Simulation summary

Li2BaMg2Si2 (space group R-3m), temperature: 300 by scattering in proportion to the density of states in r²SCAN with spin-orbit coupling → Seebeck coefficient S at 300 K and zero doping for a scattering rate proportional to the density of states -12 μV/K
NaCl-type PrP by scattering in proportion to the density of states in r²SCAN with spin-orbit coupling → Seebeck coefficient S at 300 K and zero doping for a scattering rate proportional to the density of states -6 μV/K, n-type Seebeck coefficient S (n = 10²⁰ cm⁻³, T = 300 K, scattering rate ∝ DOS) -8 μV/K, thermoelectric power for 10²⁰ holes/cm³ at 300 K in the DOS scattering model -4 μV/K